First-principles data

With DFT-PBE, we obtain for the cadmium oxide CdO (Fm-3m) (external pressure of 4 GPa) a density of states N(E) averaged over approximately EF ± 0.2 eV of 0.040 states/eV per atom.